Calculated properties

scalar-relativistic r2SCAN gives the isolated neutral O–Ga diatomic system (different orbitals for different spins, lowest state found) an excess of α over β electrons at an interatomic distance of 0.125 Å of 1, an excess of α over β electrons at an interatomic distance of 0.15 Å of 1, an excess of α over β electrons at an interatomic distance of 0.2 Å of 1, an excess of α over β electrons at an interatomic distance of 0.25 Å of 1, an excess of α over β electrons at an interatomic distance of 0.3 Å of 1 and an excess of α over β electrons at an interatomic distance of 0.35 Å of 1.
scalar-relativistic MP2 predicts that an isolated pair of neutral Tc and Rh atoms (lowest electronic state found, spin-unrestricted) (remark: unlike r2SCAN's) has an excess of α over β electrons at an interatomic distance of 0.7 Å of 6, an excess of α over β electrons at an interatomic distance of 1.3 Å of 0.00, an excess of α over β electrons at an interatomic distance of 1.8 Å of 0.00 and an excess of α over β electrons at an interatomic distance of 2 Å of 0.00.
scalar-relativistic LDA gives an isolated pair of neutral Ni and Ba atoms (lowest electronic state found, spin-unrestricted) (remark: unlike r2SCAN's) an excess of α over β electrons at an interatomic distance of 0.6 Å of 2.
scalar-relativistic r2SCAN predicts that the isolated neutral La–Hg diatomic system (different orbitals for different spins, lowest state found) has an excess of α over β electrons at an interatomic distance of 0.9 Å of 3, an excess of α over β electrons at an interatomic distance of 1.1 Å of 1, an excess of α over β electrons at an interatomic distance of 1.2 Å of 1, an excess of α over β electrons at an interatomic distance of 1.3 Å of 1, an excess of α over β electrons at an interatomic distance of 1.4 Å of 1 and an excess of α over β electrons at an interatomic distance of 1.5 Å of 1.
scalar-relativistic MP2 gives the isolated neutral Ge–Lu diatomic system (different orbitals for different spins, lowest state found) (remark: unlike r2SCAN's) an excess of α over β electrons at an interatomic distance of 2.2 Å of 3.
scalar-relativistic r2SCAN predicts that the isolated neutral Ga–Te diatomic system (different orbitals for different spins, lowest state found) (remark: the basis may hold a barely bound electron too tightly) has an excess of α over β electrons at an interatomic distance of 0.4 Å of 1.
scalar-relativistic LDA gives an isolated pair of neutral Be and S atoms (lowest electronic state found, spin-unrestricted) (remark: unlike r2SCAN's) an excess of α over β electrons at an interatomic distance of 0.07 Å of 0.00.
scalar-relativistic PBE0 predicts that an isolated pair of neutral La and Ta atoms (lowest electronic state found, spin-unrestricted) (remark: unlike r2SCAN's) has an excess of α over β electrons at an interatomic distance of 1.5 Å of 2, an excess of α over β electrons at an interatomic distance of 1.6 Å of 2 and an excess of α over β electrons at an interatomic distance of 1.8 Å of 2.